Calculated properties

PtSeTe (No. 156), (11-20) surface plane, 7.8 Å slab; PET-MAD-S 1.6 (machine-learned potential); surface energy per unit area 0.97 J/m2
L10 NiCu, (1 1 0) surface plane, 6.9 Å slab; DFT (r2SCAN); surface energy per unit area 2.18 J/m2
ordered Zr₀.₅Ti₀.₅N (No. 166), (11-20) surface plane, 4.7 Å slab; DFT (PBEsol); surface energy per unit area 2.96 J/m2
ordered Ta₀.₅Nb₀.₅N (No. 44), (1 0 0) surface plane, 5.9 Å slab; DFT (PBE); surface energy per unit area 2.90 J/m2
HfTi₂ (No. 187), (11-20) surface plane, 11.6 Å slab; PET-OMAD-S (machine-learned potential); surface energy per unit area 1.83 J/m2
yttrium dodecaboride (No. 225), (0 0 1) surface plane, 7.5 Å slab; DFT (r2SCAN) (remark: doubtful: it includes the strain energy of another functional's geometry); surface energy per unit area 3.99 J/m2
ordered Mg₀.₅Zn₀.₅O (No. 166), (10-10) surface plane, 3.5 Å slab; SevenNet-l3i5 (machine-learned potential); surface energy per unit area 1.39 J/m2
Ni₃Fe (No. 59), (1 0 0) surface plane, 6.0 Å slab; DFT (PBE) (remark: doubtful: it includes the strain energy of another functional's geometry); surface energy per unit area 2.36 J/m2
AlZr (No. 187), (11-20) surface plane, 6.1 Å slab; SevenNet-0 (machine-learned potential) (remark: doubtful); surface energy per unit area 1.51 J/m2
cotunnite-type strontium hydride (No. 62), (0 0 1) surface plane, 7.2 Å slab; SevenNet-l3i5 (machine-learned potential); surface energy per unit area 0.45 J/m2
PbGeO₄ (No. 65), (0 1 0) surface plane, 10.3 Å slab; revPBE+D3(BJ) (remark: doubtful: it includes the strain energy of another functional's geometry); surface energy per unit area 1.06 J/m2
RhCuAl₂ (No. 123), (1 1 0) surface plane, 8.4 Å slab; DFT (LDA) (remark: doubtful: it includes the strain energy of another functional's geometry); surface energy per unit area 1.72 J/m2